Si: silicon with 1 Li and 1 H added, and 1 Si removed, in charge state −2, structure 64b2a2; r2SCAN; energy from the start -1.16 eV
HfO2: monoclinic HfO2 with 1 Cu, 1 F and 1 H added, and 1 O removed, in charge state +1, structure f0d6e6; PBEsol; energy from the start -1.66 eV
SiC: 4H-SiC with 2 N added and 3 C removed, in charge state +2, structure ab137f; r2SCAN; energy from the start -0.13 eV